ErNbSi in P4/nmm / r²SCAN / bulk modulus 113 GPa
monoclinic K2Re3S6 in C2/c / r2SCAN+rVV10 / bulk modulus 45 GPa
hexagonal Mo9Se11 in P6_3/m / r²SCAN / bulk modulus 36 GPa
YNiB4 in I4/mmm / r²SCAN / bulk modulus 196 GPa
triclinic Pb2Se5 in P1 / r2SCAN+rVV10 / bulk modulus 30 GPa
tetragonal HSbZr in P4/nmm / r²SCAN / bulk modulus 106 GPa
orthorhombic B4Hf3 in Immm / GGA-PBEsol / bulk modulus 221 GPa
monoclinic Mo3O12Pr2 in C2/c / r²SCAN / bulk modulus 64 GPa
monoclinic Se4V2Zr in C2/m / r²SCAN / bulk modulus 68 GPa
rhombohedral BiS6Sb3 in R3m / r2SCAN+rVV10 / bulk modulus 37 GPa
monoclinic Ge2MnSe4 in C2/m / r2SCAN+rVV10 / bulk modulus 29 GPa
KCo2In9 in P6/mmm / r2SCAN+rVV10 / bulk modulus 57 GPa
LaPt2Al2 in I4/mmm / r²SCAN / bulk modulus 123 GPa
cubic RhTcZr2 in Fm-3m / r²SCAN / bulk modulus 183 GPa
hexagonal La2O2S / r²SCAN / bulk modulus 104 GPa
CeNi4Al in Cmmm / r²SCAN / bulk modulus 144 GPa